Cu0.492Al0.508 [Fm-3m], chemically disordered alloy | r2SCAN | formation enthalpy: -0.10 eV atom⁻¹